Simulation summary

Within r²SCAN+rVV10, AsBBa3S7 (space group Pnma, no. 62) is found to have an electron effective mass m_e* along the b direction of 0.38 m₀, an electron effective mass m_e* along the c direction of 1.4 m₀ and a m_e* along a of 2.7 m₀. Ta3Zr4 (space group P6/mmm, no. 191) was studied in r²SCAN (remark: metallic, and in good metals electrons carry most of the heat), where its Pugh's ratio B/G equals 4.88, its longitudinal sound velocity equals 4.00 km s⁻¹, its transverse elastic wave velocity v_t equals 1.61 km s⁻¹, its average speed of sound equals 1.82 km s⁻¹, its Debye temperature equals 197 K and its minimum lattice thermal conductivity κ_min equals 0.53 W/m·K. Within r²SCAN, NiY3 (space group Pnma, no. 62) is found to have a bulk modulus B_0 of 52 GPa. HgO8ThV2 (space group I-4m2, no. 119) was studied in HSE, where its computed band gap equals 4.12 eV. Au4Mg3Y (space group P4/mmm, no. 123) was studied in r²SCAN, where its average Bader volume of Y equals 14.4 Å3, its average Bader volume of Mg equals 6.1 Å3 and its average Bader volume of Au equals 30.1 Å3. C16H20FeN14S2 (space group P-1, no. 2) was studied in r²SCAN+rVV10, where its computed band gap equals 2.71 eV. Within r²SCAN, Au4Ga3GeY2 (space group P-4m2, no. 115) is found to have an average QTAIM charge of Y of 1.80 e, an average QTAIM charge of Au of -1.15 e, an average QTAIM charge of Ga of 0.30 e and an average QTAIM charge of Ge of 0.09 e. Within r²SCAN, SrNiIn3 (space group Pnma) is found to have a volume of 23.6 Å^3/atom. BaCdO7V2 (space group Pnma, no. 62) was studied in r²SCAN, where its zz component of the Ba electric-field-gradient tensor in its principal axis system equals -8.94 ×10²¹ V/m², its Ba quadrupolar asymmetry parameter η_Q equals 0.96, its unsigned quadrupole coupling constant (QCC) of Ba equals 51.0 MHz, its highest pure quadrupole resonance frequency of barium equals 29.1 MHz, its zz component of the Cd electric-field-gradient tensor in its principal axis system equals 12.6 ×10²¹ V/m² and its Cd quadrupolar asymmetry parameter η_Q equals 0.23. Within r²SCAN, Co4MnNi4 (space group I4/mmm, no. 139) is found to have a magnetic moment of 1.52 μB per atom. Within r²SCAN, Cs4F6Rb (space group R-3c, no. 167) is found to have an average QTAIM charge of Cs of 0.92 e, an average QTAIM charge of Rb of 0.88 e and an average QTAIM charge of F of -0.76 e. Within r²SCAN+rVV10, Br8K6Tl (space group P-31m, no. 162) is found to have a magnitude of m_s(Tl) with SOC of 0.25 μB. Within r²SCAN, AlAu2BaZn (space group I-4m2, no. 119) is found to have a reflectance at a wavelength of 450 nm of 64 %, a reflectance at a wavelength of 550 nm of 63 %, a reflectance at a wavelength of 633 nm of 66 % and a reflectance at a wavelength of 650 nm of 66 %. ScSbTe (space group Pnma) was studied in r²SCAN+rVV10, where its elastic constant C11 equals 118 GPa, its elastic constant C12 equals 54.8 GPa, its elastic constant C13 equals 44.7 GPa, its elastic constant C22 equals 115 GPa, its elastic constant C23 equals 41.3 GPa and its elastic constant C33 equals 108 GPa. BaGeI8Sr2 (space group P2/m, no. 10) was studied in r²SCAN+rVV10, where its occupied I 5p band centre relative to the VBM equals -1.43 eV. Within r²SCAN+rVV10, MnRb2Se6Zr2 (space group C2/m, no. 12) is found to have a m_e* along a of 0.66 m₀, an electron effective mass m_e* along the b direction of 0.99 m₀ and an effective mass of electrons along the ab-plane normal of 3.1 m₀. Cs2SiBr6 (space group Fm-3m) was studied in r²SCAN+rVV10 shifted to the HSE06 gap, where its α at 589 nm (direct transitions only) equals 0.00 per μm and its ideal solar cell efficiency for a 0.5 μm thick absorber with direct absorption only equals 2.2 %. Within r²SCAN, AuF (space group I41/amd) is found to have a nearest-neighbour bond length d(Au–F) of 2.07 Å. Within r²SCAN+U, monoclinic sodium hexafluoroferrate(III) is found to have an average QTAIM charge of Na of 0.91 e, an average QTAIM charge of Fe of 2.13 e and an average QTAIM charge of F of -0.81 e. Within r²SCAN, Ca5NbN5 (space group Cm) is found to have an energy above the hull (EAH) of 18 meV atom⁻¹, a cohesive energy per atom of 4.96 eV/atom and a density of 3.36 g/cc. Within r²SCAN shifted to the HSE06 gap, BaN6Ti4 (space group Cmcm, no. 63) is found to have a long-wavelength refractive index of 3.47, a high-frequency dielectric constant of 12.1, a RI at 589 nm of 3.98, a double refraction at long wavelengths of 0.181, a refractive-index anisotropy at 589 nm of 0.499 and a photon energy hν at the 1 per micron onset of direct absorption of 1.32 eV. Within r²SCAN+rVV10, RbNaHgI4 (space group P21/m) is found to have an unsigned quadrupole coupling constant (QCC) of Na of 1.61 MHz and a highest pure quadrupole resonance frequency of sodium of 0.814 MHz. FHIK (space group Cm, no. 8) was studied in r²SCAN+rVV10, where its electron effective mass m* equals 0.36 m₀. Within HSE, MnSe5Sn4 (space group I4, no. 79) is found to have a computed band gap of 0.64 eV.